First-principles data

We ran DD-RSH-CAM on Cu on the Hf site (CuHf) in CdI2-type HfS2 and found that its shortest Cu–S bond length, q = 0 is 2.36 Å, its Cu off-site displacement, q = 0 is 0.26 Å, its shortest Cu–S bond length, q = -1 is 2.46 Å, its Cu off-site displacement, q = -1 is 0.00 Å, its shortest Cu–S bond length, q = -2 is 2.45 Å and its Cu off-site displacement, q = -2 is 0.01 Å.